* Ba2LaFe3O8 (P4/mmm): r²SCAN+U shear modulus 72 GPa, Young's modulus 184 GPa